Calculated properties

Nb4Mo (space group I4/m), biaxially strained by -0.5% in the (001) plane
functional: HSE
N(E) within ~0.2 eV of E_F: 0.983 states/eV per atom

BeMg3S4 (space group I-42m)
functional: MACE-MPA-0 (machine-learned potential)
formation energy from the elements: -1.29 eV atom⁻¹

Pt3CuAl2 (space group P3m1), biaxially strained by +3.6% in the (0001) plane
functional: WC
N(E) within ~0.2 eV of E_F: 0.518 states/eV per atom
E(ε) − E(0): 27.96 meV atom⁻¹
mean in-plane stress σ_∥ (positive = tensile): 7.713 GPa

Au3Cu5 (space group Cmmm)
functional: r²SCAN
V/N: 13.8 Å³ per atom

SrMg2H6 (space group P-31m)
functional: vdW-DF-C09
electron band mass: 0.44 mₑ

TiMo2RuN2 (space group Imm2)
functional: GGA-PBEsol
ρ(300 K): 78.2 uOhm cm

Sr2Zn4GaSnGe2 (space group Amm2)
functional: HSE
N(E) within ~0.2 eV of E_F: 0.175 states/eV per atom

PtRh (space group R-3m)
functional: LDA
N(E) within ~0.2 eV of E_F: 1.624 states/eV per atom
average Fermi velocity: 4.400 10⁵ m/s